Simulation summary

rev-vdW-DF2//r²SCAN+rVV10 gives the reaction [C6H6N]* + MoO2Cl2 → Cl* + [C6H6N]MoO2Cl at a full inhibitor layer of aniline (bound by aniline + OH* → C6H6N* + H2O; 4.3 per nm²) on a-InGaZnO4 with a surface OH coverage of 6.9 per nm² (1.16 nm² cell) (remark: not checked against measurements; one patch of a glass that a learned potential made; the slab has a lower form) an E(adsorbed products) − E(separated reactants) of -0.86 eV and a ΔEr for non-interacting reactants going to non-interacting products of -0.14 eV.

rev-vdW-DF2 predicts that Rh(acac)2* + O* → Rh(CH3C(O)CHC(CH2)O)(acac)* + OH* on Rh(111) (acac: acetylacetonate) has a TS C···H distance (bond cleavage) of 1.43 Å, a transition-state H–O distance for the bond being formed of 1.17 Å, a ν‡ (magnitude of the imaginary frequency, fixed slab) of 1030 1/cm, a Bader charge on the adsorbate in the transition state (net) of -1.15 e and a change in forward activation energy on including zero-point energy of -0.13 eV.

r2SCAN predicts that silicon dangling bond backed by one germanium, one oxygen and one silicon atom near the interface of HfO2/SiO2 on Si0.75Ge0.25(001) strained to the silicon lattice (0.6 Å into the Si0.75Ge0.25 from interface 1, the upper (001) face of Si0.75Ge0.25 against SiO2, total charge 0, reaction: Si-F + H2O → Si-OH + HF) (remark: one path at one site in one model; more than one step, with one saddle converged; not checked against measurements) has a forward activation energy of 3.20 eV and a back-reaction barrier, Eb,rev of 1.33 eV.

r²SCAN-D4//ωB97X-D3(BJ) predicts that the gas-phase dissociative electron attachment e⁻ + Mo(NtBu)(OH) → Mo(OH) + NtBu⁻ (remark: not checked against measurements) has a thermochemical onset at 0 K of 4.44 eV.

PBE0-D3(BJ) predicts that the gas-phase reaction BCl2(OEt) → BHCl2 + MeCHO (remark: not checked against measurements) has a single-step barrier height in enthalpy at 298 K of 230.1 kJ mol⁻¹ and a single-step entropy of the transition state relative to the reactants at 298 K and 1 bar of -2 J/(mol K).

HSE06 on r²SCAN geometries gives an O atom (bonded to 3 In and 1 Zn at 2.08 to 2.27 Å) in amorphous In-Zn oxide (In:Zn = 5:1) (defect-free, quenched sample 2) (remark: such values missed their lab check; a learned potential made the glass) a NQCC C_Q for ¹⁷O of -2.18 MHz.

RPBE on r²SCAN+rVV10 geometries predicts that one Nb adatom on unsupported graphene with a four-atom hole (a C and its three first neighbours) whose 6 dangling bonds are each passivated by one H (remark: the same calculation in r2SCAN+rVV10 missed its lab check; a lower state that displaces an atom of the sheet isn't counted) has a binding strength at the deepest site, measured from the isolated atom (positive if bound) of 2.55 eV and an energy relative to an adatom on the pristine sheet at its deepest site of -1.82 eV.

rev-vdW-DF2 predicts that Zn on Ge's site in free-standing monolayer GeSe (puckered) (remark: not checked against measurements) has a formation energy when neutral (from hcp Zn and diamond-structure Ge) of -0.34 eV.

r²SCAN on r²SCAN+rVV10 geometries gives La-for-Hf substitution at the (110)-plane 180° ferroelectric domain wall in o-phase (Pca2_1) Hf0.5Zr0.5O2 (with the tetragonal pattern reversed and the polar layers in register, cations ordered in planes that alternate along c, charge -1, defect at (0, 0, 0) of the non-polar parent's cell, one defect per 74 Å² of wall, wall moving with oxygen crossing the cation plane) (remark: not checked against measurements; the wall slides freely from some places; depends on the cell's width; uncorrected for its images' field, which can attract the wall) a maximum cumulative energy rise as the domain wall passes the defect, easier direction of 0.424 eV and a ΔE_barrier for the DW to pass the defect, overall, harder direction of 0.493 eV.

ωB97X-D3(BJ) predicts that gaseous ZnO⁺ (doublet, cation of: zinc monoxide) has a Hirshfeld charge of the zinc atom of 1.13 e, a Hirshfeld charge of the oxygen atom of -0.13 e, a Hirshfeld spin population ρ_spin(Zn) of -0.04 and a Hirshfeld spin population ρ_spin(O) of 1.03.

B2GP-PLYP-D3(BJ)//ωB97X-D3(BJ) gives the gas-phase dissociation Zr(MeCp) → Zr + MeCp (remark: not checked against measurements; a ground state's spin is unsure; an electronic state is unsure; an atom's spin-orbit lowering may be too small) a BDE at 0 K of 3.90 eV.

ωB97M-V//r²SCAN+rVV10 gives the reaction C4H12NOSi* + H2O → C4H13NOSi + OH* at a full inhibitor layer of bis(dimethylamino)dimethylsilane (bound by SiMe2(NMe2)2 + H* → SiC4H12N* + C2H7N; 3.1 per nm²) on a-Ta2O5 with a surface OH coverage of 4.7 per nm² (1.27 nm² cell) (remark: r2SCAN+rVV10 missed its lab check on layers' densities and losses; a lower path may exist; one patch of a glass that a learned potential made; the products lie above the transition state; the slab has a lower form) a barrier height measured from the adsorbed state of 0.91 eV and a ΔETS (vs. separated reactants) of 0.13 eV.

ωB97X-D3(BJ) gives gaseous AlH(NH3)⁺ (doublet, cation of: amminehydridoaluminium) a distance between the central Al atom and a coordinating H atom of 1.578 Å, an Al–N distance of 2.026 Å and a H-Al-N bond angle of 104 deg.

r2SCAN predicts that the CsCl-type NiAl Σ3 (55-1)/(117)[1-10] asymmetric tilt boundary (remark: a lower structure may exist) has a minimum Al-Al distance of 2.59 Å, a nearest-neighbor Al-Ni distance (shortest) of 2.33 Å and a minimum Ni-Ni distance of 2.40 Å.

DD-PBE0 + transition-state theory with r²SCAN prefactors predicts that oxygen vacancy in amorphous In–Ga–O (In:Ga = 1:5) (180-atom sample no. 4) (remark: a learned potential made the glass; not checked against measurements; corrected for the glass's own relaxation) has a log10(D [cm²/s]) (q = +2, T = 100 °C) of -18.1, a log10(D [cm²/s]) (q = +2, T = 200 °C) of -14.5, a log10(D [cm²/s]) (q = +2, T = 300 °C) of -12.1 and a log10(D [cm²/s]) (q = +2, T = 400 °C) of -10.4.

r²SCAN+rVV10 predicts that Sc-substituted wurtzite AlN (25% cation-site substitution) ((0001) film at 0% biaxial strain, one quasi-random Al36Sc12N48 cell) has a mass per unit volume of 3.366 g/cc, an effective frequency of polar phonons polarized perpendicular to c of 628 1/cm and an effective polar phonon frequency along c of 519 1/cm.

B2GP-PLYP-D3(BJ)//ωB97X-D3(BJ) predicts that gaseous Te(iPr)Cl (name: chloro(isopropyl)tellurium) (remark: not checked against measurements) has a first vertical ionization energy of 8.10 eV, an IE_ad of 8.04 eV, a vertical electron affinity (VEA) of 0.32 eV, an adiabatic electron affinity of 1.48 eV and a vertical electron detachment energy of the anion of 2.47 eV.

r²SCAN+rVV10 predicts that initially pristine α-Al2O3(0001) with HF adsorbed at 15.3 nm⁻² (1.37 nm² cell) (remark: a rebuilt layer, which a real surface needn't reach) has a slab VBM vs. vacuum of -7.72 eV and a conduction band minimum of the slab relative to vacuum of -2.38 eV.

r²SCAN+rVV10 predicts that the etch step O3(g) → O (on 3 Ru) + O2 (on 3 Ru) (O3 breaking its O-O bond) on clean Ru(0001) (1.01 nm² cell) has a difference in zero-point vibrational energy between the product and the separated reactants of 0.05 eV.

ωB97X-D3(BJ) gives gaseous IrCp(chd) (name: (1,3-cyclohexadiene)(cyclopentadienyl)iridium) a shortest center-to-ligand Ir-C distance of 2.106 Å, a max. central atom-ligand distance d(Ir-C) of 2.268 Å and a Cp-Ir-chd angle of 175 degrees.

transition-state theory on r²SCAN+rVV10 gives the reaction [C4H8O]* + Ru(tmm)(CO)3 → [C4H8O]Ru(tmm)(CO)2* + CO (Ru(tmm)(CO)3 = tricarbonyl(trimethylenemethane)ruthenium) at a full inhibitor layer of butanal (bound by butanal → C4H8O*; 0.9 per nm²) on a-Si3N4 with 4.3 NH2/nm² and 4.3 NH/nm² (1.16 nm² cell, gas at 10 Pa) (remark: not checked against measurements; a spectator ligand has slipped on or left its metal; its edge-sharing tetrahedra may be unusually reactive; one patch of a glass that a learned potential made; the slab has a lower form; with estimated vibrations) a log10 of the forward prefactor in s⁻¹ at 250 °C, with the adsorbed state as the initial state of 13.5 and a log10 of the rate constant from the adsorbed state in s⁻¹ at 250 °C of -15.4.

transition-state theory on HSE06-D3(BJ)//r²SCAN+rVV10 predicts that the reaction O-H* + SiMe3(NMe2) → O-SiMe3* + HNMe2 (SiMe3(NMe2) = (dimethylamino)trimethylsilane) on hydroxylated wurtzite ZnO(0001), with 5.6 bridging OH per nm² (1.08 nm² cell, gas at 10 Pa) (remark: r2SCAN+rVV10 missed its lab check on sticking probabilities; a lower path may exist; includes a rearrangement of the surface; the polar slab has an unscreened field; with estimated vibrations) has a log10 of the rate constant from the adsorbed state in s⁻¹ at 250 °C of 3.5.

a collision-limit estimate on PBE0-D3(BJ) predicts that the gas-phase reaction [InMe2(NEtMe)]2 → 2 InMe2(NEtMe) (remark: not checked against measurements) has a maximum possible log10 k∞ at 200 °C, k∞ in s⁻¹ of -0.3, a maximum possible log10 k∞ at 300 °C, k∞ in s⁻¹ of 3.3 and a maximum possible log10 k∞ at 400 °C, k∞ in s⁻¹ of 5.9.

ωB97M-V//ωB97X-D3(BJ) gives the reactant complex of the gas-phase oxidative addition Ir(EtCp) + CH3CH2I → Ir(C2H5)(EtCp)I (triplet) (remark: not checked against measurements; strong spin-orbit coupling is left out) a relative enthalpy at 298 K (vs. separated reactants) of -142.3 kJ mol⁻¹.